Computed values

Calculations on a rutile TiO<sub>2</sub> supercell (16 formula units) with 1 Y and 1 P substituting for Ti atoms (most stable ordering identified (P1), optimized at zero stress, undistorted rutile axes labeled so that a ≤ b) with DFT (LDA) (remark: not checked against measurements; the rutile cell can't hold a distortion that may lower it; the cell is polar, so this may be a frozen ferroelectric's response; undoped rutile TiO2 comes out much too soft; includes local shifts around the defects) yield a P<sub>ionic</sub> from formal oxidation states of 11.3 μC/cm2.
Calculations on a rutile TiO<sub>2</sub> supercell (16 formula units) with 1 Lu and 1 Ta substituting for Ti atoms (lowest-energy arrangement identified, zero stress, space group Cm (No. 8), axes of the ideal rutile cell with a ≤ b) with r2SCAN+rVV10 (remark: not checked against measurements; the rutile cell can't hold a distortion that may lower it; functionals disagree on how polar it is; the cell is polar, so this may be a frozen ferroelectric's response; undoped rutile TiO2 comes out much too soft; includes local shifts around the defects) yield a P<sub>ionic</sub> from formal oxidation states of 5.9 μC/cm2.
With DFT-PBEsol, we obtain for vanadium-doped TiO<sub>2</sub> (anatase) with titanium vacancies (Ti sites per 12 f.u.: 4 substituted, 1 empty) (most stable of the configurations tested, unstressed, P1 space group, axes in the ideal anatase setting with a ≤ b) (remark: not checked against measurements; the cell is polar, so this may be a frozen ferroelectric's response; includes local shifts around the defects) a P<sub>ionic</sub> from formal oxidation states of 15.5 μC/cm2.
With DFT-PBEsol, we obtain for anatase TiO2 with 2 Nd for Ti and 1 O vacancy in 16 formula units (lowest arrangement found, stress-free, space group P1, the ideal anatase cell's axes a ≤ b) (remark: not checked against measurements; the anatase cell is partly reconstructed; an anion lies between two sites, so this means little; functionals give different space groups; the cell is polar, so this may be a frozen ferroelectric's response; includes local shifts around the defects) a P<sub>ionic</sub> from formal oxidation states of 15.3 μC/cm2.
With DFT (LDA), we obtain for In-doped BaTiO<sub>3</sub> perovskite with 1 In on Ti sites and 1 interstitial hydrogen per 8 f.u. (zero-stress geometry in P1, lowest-energy atomic arrangement found, axes chosen so that a<sub>pc</sub> ≤ b<sub>pc</sub> ≤ c<sub>pc</sub>) (remark: not checked against measurements; the cell is polar, so this may be a frozen ferroelectric's response; includes local shifts around the defects) a P<sub>ionic</sub> from formal oxidation states of 15.1 μC/cm2.
Calculations on (Ta, N) co-substituted perovskite SrZrO<sub>3</sub> (1 Ta on Zr sites and 1 N on O sites per 8 formula units) (zero-stress geometry in P1, lowest-energy atomic arrangement found, axes chosen so that a<sub>pc</sub> ≤ b<sub>pc</sub> ≤ c<sub>pc</sub>) with DFT-PBEsol (remark: not checked against measurements; the cell is polar, so this may be a frozen ferroelectric's response; includes local shifts around the defects) yield a P<sub>ionic</sub> from formal oxidation states of 3.7 μC/cm2.
Calculations on rutile TiO2 with 2 Ga for Ti and 1 O vacancy in 8 formula units (lowest arrangement found, (101) film clamped to the lattice of IrO2, space group P1, the ideal rutile cell's axes) with r2SCAN+rVV10 (remark: not checked against measurements; for one orientation of the dopants; the film keeps a shear from its dopants' order; undoped rutile TiO2 comes out much too soft; includes local shifts around the defects) yield a P<sub>ionic</sub> from formal oxidation states of 11.1 μC/cm2.
Calculations on rutile TiO<sub>2</sub> with 3 substitutional B_Ti and 1 interstitial B in 16 formula units (most stable ordering identified (P1), optimized at zero stress, undistorted rutile axes labeled so that a ≤ b) with r2SCAN+rVV10 (remark: not checked against measurements; the rutile cell can't hold a distortion that may lower it; the cell is polar, so this may be a frozen ferroelectric's response; undoped rutile TiO2 comes out much too soft; includes local shifts around the defects) yield a P<sub>ionic</sub> from formal oxidation states of 38.9 μC/cm2.
Calculations on (In, H) co-doped rutile TiO<sub>2</sub> (1 Ti-site In and 1 interstitial H in 16 f.u.) (most stable ordering identified (P1), optimized at zero stress, undistorted rutile axes labeled so that a ≤ b) with DFT-PBEsol (remark: not checked against measurements; the rutile cell can't hold a distortion that may lower it; the cell is polar, so this may be a frozen ferroelectric's response; undoped rutile TiO2 comes out much too soft; includes local shifts around the defects) yield a P<sub>ionic</sub> from formal oxidation states of 8.0 μC/cm2.
With DFT (LDA), we obtain for (Ca, Zr) co-substituted perovskite BaTiO<sub>3</sub> (2 Ca on Ba sites and 2 Zr on Ti sites per 8 formula units) (one fully relaxed SQS supercell, Cm symmetry, a<sub>pc</sub> ≤ b<sub>pc</sub> ≤ c<sub>pc</sub>) (remark: not checked against measurements; the cell is polar, so this may be a frozen ferroelectric's response; includes local shifts around the defects) a P<sub>ionic</sub> from formal oxidation states of 29.4 μC/cm2.
With DFT-PBEsol, we obtain for perovskite-type SrZrO<sub>3</sub> with 2 Nd and 1 vacancy, both on the Sr sublattice, per 8 formula units (unstressed, most stable arrangement identified, Pm space group, pseudo-cubic notation with a ≤ b ≤ c) (remark: not checked against measurements; the cell is polar, so this may be a frozen ferroelectric's response; includes local shifts around the defects) a P<sub>ionic</sub> from formal oxidation states of 10.7 μC/cm2.
With DFT-PBEsol, we obtain for (Na, Nb) co-substituted perovskite BaTiO<sub>3</sub> (1 Na on Ba sites and 1 Nb on Ti sites per 8 formula units) (one stress-free SQS supercell, R3m symmetry, a<sub>pc</sub> ≤ b<sub>pc</sub> ≤ c<sub>pc</sub>) (remark: not checked against measurements; the cell is polar, so this may be a frozen ferroelectric's response; includes local shifts around the defects) a P<sub>ionic</sub> from formal oxidation states of 21.1 μC/cm2.
Calculations on KNbO<sub>3</sub> in its perovskite form ((111)-oriented film, 0% biaxial strain, Cm, a<sub>pc</sub> ≤ b<sub>pc</sub> ≤ c<sub>pc</sub>) with r2SCAN+rVV10 (remark: not checked against measurements; functionals give different space groups; the cell is polar, so this may be a frozen ferroelectric's response) yield a P<sub>ionic</sub> from formal oxidation states of 25.4 μC/cm2.
With DFT-PBEsol, we obtain for (Nd, Al) co-substituted perovskite SrTiO<sub>3</sub> (1 Nd on Sr sites and 1 Al on Ti sites per 8 formula units) (one special quasirandom structure, stress-free, space group P1, pseudo-cubic axes ordered a ≤ b ≤ c) (remark: not checked against measurements; the cell is polar, so this may be a frozen ferroelectric's response; omits the quantum motion that keeps real SrTiO3 non-polar; includes local shifts around the defects) a P<sub>ionic</sub> from formal oxidation states of 6.0 μC/cm2.
With r2SCAN+rVV10, we obtain for rutile TiO2 with 4 interstitial H and 1 Ti vacancy in 16 formula units (most stable ordering identified (P1), optimized at zero stress, undistorted rutile axes labeled so that a ≤ b) (remark: not checked against measurements; the rutile cell can't hold a distortion that may lower it; the cell is polar, so this may be a frozen ferroelectric's response; undoped rutile TiO2 comes out much too soft; includes local shifts around the defects) a P<sub>ionic</sub> from formal oxidation states of 6.9 μC/cm2.